Measurements on SnS (Pnma) find an ionisation energy of 4.71 eV (single crystal, 300 K, XPS). We ran PBEsol on the (010) facet of SnS (tin(II) sulfide) (space group Pnma) (6.0 Å thick) and found that its IP is 4.94 eV. When a neutral V(Zn) center in Ti2ZnSn (space group Pmmm) (supercell size: 32 atoms, reference: pure elements) is calculated with PET-OMAD-S (machine-learned potential), the E_form is 2.00 eV.